Simulation summary

Crystal & Space group & Case & Functional & Remark & WF [eV] \\
\hline
CoSSe & #156 & isolated sheet, 3 monolayers & DFT-LDA & doubtful & 5.5 \\
PuCl3 & P63/m & (0001) surface, 8.3 Å film & r2SCAN meta-GGA & doubtful & 5.2 \\
Cu$_{2}$InZr & - & (110) slab, thickness of about 9 Å, with substitution of the outermost Cu by Au & HISS & doubtful: this k-mesh is coarse for a metal & 5.0 \\
Al$_{5}$MgSc$_{4}$(110) surface & #123 & 6.7-Å-thick slab & HSE12s & - & 4.0 \\
Ga$_{2}$LaPdRh(100) surface & #129 & 4.3-Å-thick slab & vdW-DF3-opt2 & - & 3.1 \\
AuIrTi(100) surface & #12 & 17.4-Å-thick slab & r²SCAN+SOC & - & 4.8 \\
IrRh$_{3}$(100) surface & #139 & 7.6-Å-thick slab & r2SCAN meta-GGA & - & 5.3 \\
HfP$_{2}$Pd$_{2}$(11$\bar{2}$0) surface & #164 & 5.8-Å-thick slab & DFT-LDA & - & 5.0 \\
CoCu$_{2}$(001) surface & #10 & 18.5-Å-thick slab & DFT (PBEsol) & - & 5.1 \\
AlMn$_{2}$Ti(110) surface & #225 & 10.4-Å-thick slab & r2SCAN meta-GGA & doubtful & 4.3 \\
Bi$_{8}$Pd$_{3}$Pt(0001) surface & #148 & 7.8-Å-thick slab & r2SCAN meta-GGA & - & 4.1 \\
AuZn$_{2}$Zr(110) surface & #225 & 4.5-Å-thick slab & optB88-vdW & - & 4.3 \\
MoRh$_{2}$Ti$_{3}$(10$\bar{1}$0) surface & #164 & 7.5-Å-thick slab & r2SCAN meta-GGA & - & 3.6 \\
InMo$_{3}$S$_{3}$(0001) surface & #176 & 11.1-Å-thick slab & DFT-LDA & doubtful: the cells may differ in a second way, such as a distortion that only some of them made, so their differences needn't come from the stated change & 4.8 \\
YNi2In & P63/mmc & (10-10) surface, 7.5 Å film & r2SCAN meta-GGA & - & 3.6 \\
MgSc2Se & R-3m & (11-20) surface, 7.2 Å film & DFT-LDA & - & 3.4 \\
Fe$_{6}$Nb$_{7}$ mu phase(10$\bar{1}$1) surface & - & 12.6-Å-thick slab & r2SCAN meta-GGA & - & 4.0 \\
Rh7Pt2 & P-31m & (0001) surface, 6.6 Å film & mBEEF & - & 5.1 \\
Sc2CuGa3 & P3m1 & (11-20) surface, 8.4 Å film & HSE06 hybrid DFT & - & 4.2 \\
B8 aluminum phosphide(11$\bar{2}$0) surface & - & 8.9-Å-thick slab & r2SCAN meta-GGA & - & 5.6 \\
InPt$_{3}$Rh(001) surface & #63 & 5.9-Å-thick slab & r²SCAN+D3(BJ)-ATM & - & 5.1 \\
Ca2Mg4Zn & - & (0001) film, about 15 Å thick (on the ordered crystal's own axes), with Li for the outermost Mg & HSE06 hybrid DFT & - & 3.4 \\
Ru$_{4}$V$_{3}$Zn(11$\bar{2}$0) surface & #166 & 4.2-Å-thick slab & DFT (PBEsol) & - & 4.8 \\
cubic dizirconium carbide(001) surface & - & 7.0-Å-thick slab & DFT (PBEsol) & - & 3.6 \\
CoPtZr$_{4}$(100) surface & #97 & 6.5-Å-thick slab & SOGGA & - & 3.0 \\
C$_{3}$HfNb$_{2}$(10$\bar{1}$0) surface & #164 & 8.3-Å-thick slab & HSE06 hybrid DFT & - & 4.3 \\
Fe$_{3}$Pt$_{2}$ & - & (001) slab, approximately 9 Å thick, {100} in cubic notation, with cobalt replacing the outermost iron & r2SCAN meta-GGA & - & 4.4 \\
Au$_{2}$Ga$_{2}$LaZn(10$\bar{1}$0) surface & #164 & 11.4-Å-thick slab & DFT (PBEsol) & - & 4.5 \\
Ba$_{3}$LaO$_{4}$(010) surface & #12 & 3.8-Å-thick slab & HSE06 hybrid DFT & - & 2.2 \\
IrPt(001) surface & #141 & 15.5-Å-thick slab & optPBE-vdW & - & 5.8 \\
CSe$_{5}$Y$_{6}$(010) surface & #12 & 5.9-Å-thick slab & r²SCAN+SOC & - & 2.8 \\
CSnTaZr(10$\bar{1}$0) surface & #164 & 11.4-Å-thick slab & vdW-DF-C09 & - & 3.2 \\